DFT results

formula  symmetry  theory  result
ussingite (Na2AlSi3O8(OH))  -  r²SCAN  electron effective mass mn* (density of states) 0.50 m_e; effective conduction band density of states (300 K) 9e+18 cm^-3; energy of the next conduction band above the lowest one 2.16 eV; hole effective mass 18 m_e; density of states effective mass of holes 18 m_e; valence-band effective DOS at 300 K 1.9e+21 cm^-3
triclinic Cs1 Se1 Te3  P-1, no. 2  r²SCAN+rVV10  average QTAIM atomic volume of Cs 38.9 Å3; average QTAIM atomic volume of Te 40.6 Å3; average QTAIM atomic volume of Se 34.6 Å3
rhombohedral Hf2 Ir4 Mg1 Zr1  R-3m, no. 166  r²SCAN  net spin moment 0.17 μ_B/atom
orthorhombic Ga4 Ir5 Sr2  Fmmm, no. 69  r²SCAN  Sr-site Vzz -4.28 ×10²¹ V/m²; asymmetry parameter η of the Sr EFG tensor 0.55; Sr NQCC (absolute value) 31.6 MHz; highest-frequency Sr NQR line 5.13 MHz; Ga-site Vzz -11.0 ×10²¹ V/m²; asymmetry parameter η of the Ga EFG tensor 0.69
MgSc8S4  I4/m  r²SCAN  plasma energy 2.06 eV; vF,rms 2.29 ×10⁵ m/s; ρ0 × λ 29.0 ×10⁻¹⁶ Ω m²; min. plasma freq. 1.91 eV; ωp,max 2.33 eV; ρλ product along the best axis 23.4 ×10⁻¹⁶ Ω m²
triclinic Cu1 O7 P2 Zn1  P-1, no. 2  r²SCAN shifted to the HSE06 gap  n∞ 1.69; ε∞ 2.84; n at 589 nm 1.71; long-wavelength Δn 0.093; optical birefringence at 589 nm 0.106; Abbe value 48
rhombohedral Co9 Sc1 Ta2  R-3m, no. 166  r²SCAN  Ta NQCC (absolute value) 1294 MHz; highest-frequency Ta NQR line 277 MHz
triclinic La4 Mg1 Ru2  P1, no. 1  r²SCAN  average QTAIM atomic volume of La 30.3 Å3; average QTAIM atomic volume of Mg 26.7 Å3; average QTAIM atomic volume of Ru 30.4 Å3
triclinic C11H17Br2InN4OS  P-1, no. 2  r²SCAN+rVV10  shortest H–O bond length 0.98 angstrom; shortest H–C bond length 1.08 angstrom; shortest N–C bond length 1.30 angstrom; shortest N–N distance 1.33 angstrom; shortest C–S bond length 1.75 angstrom; shortest H–Br bond length 2.21 angstrom
tetragonal La1 Pt2 Zn2  I4/mmm, no. 139  r²SCAN  second-order elastic constant C11 142 GPa; second-order elastic constant C12 89.6 GPa; second-order elastic constant C13 110 GPa; second-order elastic constant C33 160 GPa; second-order elastic constant C44 25.5 GPa; second-order elastic constant C66 14.8 GPa
monoclinic Ca1 O4 Zn3  Cm, no. 8  HSE  calculated band gap Eg 3.03 eV
orthorhombic Al1 Ba1 Pd2  Pmmn, no. 59  r²SCAN  formation enthalpy -0.77 eV atom⁻¹